Rb$_3$PrSm$_2$Se$_6$ (No. 12) / r²SCAN+rVV10 / conduction-band effective mass along b: 0.47 m_e / electron mass parallel to the a-axis: 0.47 m_e / out-of-plane (⊥ ab) electron effective mass m*: 0.71 m_e
KSrAsO$_4$·8H$_2$O (No. 109) / r²SCAN / in-plane electron effective mass m*$_{ab}$: 0.56 m_e / c-axis electron effective mass: 0.55 m_e